DFT results

L11 CuNi (space group R-3m, rhombohedral), (10-10) slab, 5.7 Å thick film by DFT (PBEsol) -> calculated band gap 0.00 eV
CoB (space group Cmcm, orthorhombic) by DFT (PBE) -> calculated band gap 0.00 eV [observed: CoB (Pnma): band gap = 0 eV (a metal, no gap)]